At the DFT (PBE) level, NbZrO₄ (space group P4̄m2) (remark: doubtful) shows a mean distance from the Nb site to its 4 nearest neighbours of 2.044 Å.